| Crystal | Space group | Case | Functional | Remark | Surface energy [J/m²] |
|---|---|---|---|---|---|
| YNi2In | P63/mmc | (10-10) surface, 11.3 Å film | r2SCAN+rVV10 | - | 1.90 |
| Mn2FeSn | F-43m | (110) surface, 6.3 Å film | r2SCAN+rVV10 | - | 1.37 |
| (110) tetragonal TiPtAu surface | I4mm, #107 | 11.8 Å thin film | HISS+SOC | doubtful: it includes the strain energy of another functional's geometry | 1.71 |
| (11-20) rhombohedral GaAl₃PSb₃ surface | R3m, #160 | 10.6 Å thin film | DFT (r2SCAN) | - | 0.57 |
| (010) monoclinic IrSi surface | P2₁/c, #14 | 11.4 Å thin film | HISS | doubtful: it includes the strain energy of another functional's geometry | 2.55 |
| (10-11) rhombohedral Au₄InGa₂ surface | R-3m, #166 | 10.9 Å thin film | r2SCAN+SOC | doubtful: it includes the strain energy of another functional's geometry | 0.60 |
| (11-20) rhombohedral CoNiCu₂ surface | R-3m, #166 | 4.9 Å thin film | optB88-vdW | doubtful: it includes the strain energy of another functional's geometry | 2.39 |
| (0001) trigonal Ni₃Cu₂Al surface | P-3m1, #164 | 18.5 Å thin film | r2SCAN+rVV10 | - | 2.42 |
| (11-20) hexagonal Co₅Cu surface | P-6m2, #187 | 6.2 Å thin film | HISS | doubtful: it includes the strain energy of another functional's geometry | 1.10 |
| Ba2CaIn2Sb4 | C2/m | (010) surface, 7.7 Å film | rev-vdW-DF2 | doubtful: it includes the strain energy of another functional's geometry | 0.62 |
| (100) tetragonal Nb₆VPd surface | I4/mmm, #139 | 9.1 Å thin film | hybrid DFT (HSE06) | doubtful: it includes the strain energy of another functional's geometry | 2.29 |
| (010) orthorhombic Cs₂TlSb surface | Imm2, #44 | 9.4 Å thin film | r2SCAN+rVV10+SOC | doubtful: it includes the strain energy of another functional's geometry | 0.34 |
| (110) tetragonal MoP surface | I4₁md, #109 | 5.6 Å thin film | r2SCAN+SOC | - | 2.13 |
| (100) monoclinic MgSnFeF₆ surface | C2, #5 | 7.9 Å thin film | PET-OMat-S (machine-learned potential) | - | 0.39 |
| (11-20) rhombohedral Ga₅N₂PAs₂ surface | R3m, #160 | 3.6 Å thin film | hybrid DFT (HSE06) | doubtful: it includes the strain energy of another functional's geometry | 0.18 |
| (10-10) hexagonal VAl₅ surface | P6₃22, #182 | 12.6 Å thin film | DFT (LDA) | doubtful: it includes the strain energy of another functional's geometry | 1.83 |